Calculated properties

H$_{2}$(ads) on Ru(0001) precovered with cyclopentadienyl (Cp) groups at 1.3 per nm², 1.59 nm² cell by rev-vdW-DF2 -> net Bader charge on the adsorbate -0.08 e, work function change on adsorption -0.08 eV, highest harmonic wavenumber of the adsorbate 2127 cm-1
CHCCHCHCO adsorbed on Mo(110) by rev-vdW-DF2 -> net Bader charge on the adsorbate -2.28 e, work function change on adsorption (one adsorbate per 1.12 nm²) -0.42 eV, highest harmonic wavenumber of the adsorbate 3049 cm-1